Computed values

Compound, Symmetry, System, Theory, Remark, Result
titanium iridium oxide (TiIrO₄), #65, -, r²SCAN, -, volumetric mass density 7.94 g/cm^3; E_compound − E_competing phases 72 meV/atom; cohesive energy (E_coh) 5.93 eV/atom; electronic DOS g(E_F) 0.38 per eV per atom
molybdenum selenide (MoSe₄), #1, -, r2SCAN+rVV10, -, volumetric mass density 5.77 g/cm^3; E_compound − E_competing phases 21 meV/atom; cohesive energy (E_coh) 3.79 eV/atom
Y-Cu-In compound YCu₄In, #186, -, r²SCAN, -, volume per atom 15 Å3/atom
thallium fluoride (TlF₂), #166, -, r²SCAN, -, net magnetic moment μ 0.0 μ_B/atom
iron iridium oxide (Fe₃IrO₆), #206, -, r2SCAN+U, the magnetic order is undecided, largest atomic magnetic moment 3.93 Bohr magnetons; magnetization 0.00 T; energy of the lowest non-ferromagnetic order relative to the ferromagnetic state -101.7 meV per magnetic atom
LaNi2Au3Sb4, Amm2, -, r2SCAN+rVV10, -, net magnetic moment μ 0.0 μ_B/atom
chromium manganese silicide (Cr₃MnSi₄), #146, "double counting: fixed, bands: r2scan, kelvin: 600", "r2SCAN+DMFT at 600 K with a fixed double counting, paramagnetic", -, charge gap of the paramagnetic DMFT solution 0.0 eV; largest dynamically screened local magnetic moment along a single axis in the paramagnetic phase (DMFT) 0.71 Bohr magnetons; highest DMFT-calculated instantaneous local moment along the quantization axis 2.01 Bohr magnetons
Bi₂PN, #4, -, r2SCAN+rVV10, -, volume per atom 25 Å3/atom
Li9MnFe6(PO4)8, Pm, -, r2SCAN+U, -, bulk modulus B 93 GPa
lead scandium osmium oxide (Pb₂ScOsO₆), #12, (11-1) surface plane, r²SCAN, -, surface energy per unit area 0.9 J m⁻²
MgTiO2, R-3m, -, r²SCAN, -, ΔE_f -2.7 eV/atom
Tl₂Pm₃Ca₃ON, #99, (110) surface plane, r2SCAN+rVV10, -, surface energy per unit area 1.2 J m⁻²
AgOF, #2, -, r²SCAN, -, volume per atom 15 Å3/atom
Fe3MoO6, Ia-3, -, HSE, -, calculated lowest direct bandgap 1.06 eV; volumetric mass density 5.57 g/cm^3
V₃Si₂O₉H₄, #157, -, r2SCAN+U, -, energy lowering from the most stable collinear to a spiral spin structure 0.0 meV per magnetic atom; spin rotation per unit length along the spiral propagation direction 0 ° per nm; canting angle from collinear alignment of the spin spiral's closest spins that rotate relative to each other 0.00 deg
ScMgSbO₅, #14, -, r2SCAN+rVV10, -, volume per atom 11 Å3/atom
Al₄Pd₆Co₄Sc₅Sb, #82, -, r²SCAN, -, shear elastic modulus 56 GPa; elastic modulus (E) 146 GPa
NiFe2O4, P4122, -, r2SCANh, -, volume per atom 10 Å3/atom
calcium manganese beryllium arsenide (CaMnBeAs₂), #156, -, r²SCAN, -, largest atomic magnetic moment 3.88 Bohr magnetons; magnetization 0.00 T; energy of the lowest non-ferromagnetic order relative to the ferromagnetic state -214 meV per magnetic atom
neptunium palladium antimonide (NpPd₂Sb), #63, -, r2SCAN+rVV10, -, volume per atom 21 Å3/atom
lanthanum tungsten arsenide (LaW₂As₅), #14, -, r2SCAN+rVV10, -, volumetric mass density 8.71 g/cm^3; E_compound − E_competing phases 90 meV/atom; cohesive energy (E_coh) 4.99 eV/atom; electronic DOS g(E_F) 0.25 per eV per atom
CsBeVS3, P21/m, -, HSE, -, calculated E_gap 2.0 eV
copper nickel selenide (CuNi₄Se₅), #160, -, r2SCAN+rVV10, -, volumetric mass density 6.95 g/cm^3; E_compound − E_competing phases 38 meV/atom; cohesive energy (E_coh) 4.03 eV/atom; electronic DOS g(E_F) 0.32 per eV per atom
tungsten molybdenum nitride (WMo₂N₆), #1, -, r²SCAN, -, volumetric mass density 5.89 g/cm^3; E_compound − E_competing phases 98 meV/atom; cohesive energy (E_coh) 5.68 eV/atom; electronic DOS g(E_F) 0.11 per eV per atom